Within rev-vdW-DF2 with spin-orbit coupling, monolayer SnSe2 on a polar monolayer of α-In2Se3-type In2Te3 (2×2 on √3×√3 cells, rotated by 30°, the polar layer strained to fit, the polar layer's dipole away from SnSe2, which lies on its sixfold side) (remark: not checked against measurements) is found to have an E_VBM(SnSe₂) − E_VBM(polar layer) of -0.297 eV, a valence band maximum of SnSe₂ relative to the vacuum level below the polar layer of -5.171 eV, a conduction band offset of SnSe₂ relative to the polar layer of -0.149 eV and a conduction band minimum of SnSe₂ relative to the vacuum level below the polar layer of -4.562 eV.